We ran r2SCAN on dhcp Au and found that its absorption cross section per particle volume (C_abs/V) for a small sphere immersed in water, 400 to 700 nm is 31 μm²/μm³ and its absorption cross section per particle volume (C_abs/V) for a small sphere immersed in water, 700 to 1350 nm is 1.0 μm²/μm³.
We ran r2SCAN on intermetallic RhPtAgSn (F-43m) and found that its ε2^inter(3 eV) is 11 and its ε2^inter(5 eV) is 7.1.
When barium hafnium selenide (BaHf4Se8) (R-3m) is calculated with r²SCAN+rVV10, the width of the hyperbolic region is 0.93 eV and the interband ε2 averaged over 800–2500 nm is 0.51.
When intermetallic SrMg2RhZn (P4/mmm) is calculated with r2SCAN, the bulk resistivity times mean free path along the axis where the product is largest is 18.6 ×10⁻¹⁶ Ω m².
When barium europium zinc oxide (BaEu2ZnO5) (Pnma) is calculated with HSE06, the calculated bandgap energy is 2.96 eV.
We ran r2SCAN on intermetallic YCoAg (Cmcm) and found that its net magnetization is 0.00 μB/atom.
When intermetallic Ba8PdAg2Au (P2/m) is calculated with r2SCAN (remark: metallic, and in good metals electrons carry most of the heat), the K/G is 2.25, the longitudinal acoustic velocity is 2.29 km/s, the transverse elastic wave velocity vt is 1.21 km/s, the average sound velocity is 1.36 km/s, the Debye temperature (ΘD) is 110 K and the minimum lattice thermal conductivity is 0.19 W/mK.
We ran r2SCAN on Sr2Ni3Ge5 (Ibam) and found that its Bader volume averaged over Sr sites is 17.1 Å^3, its Bader volume averaged over Ni sites is 15.4 Å^3 and its Bader volume averaged over Ge sites is 19.6 Å^3.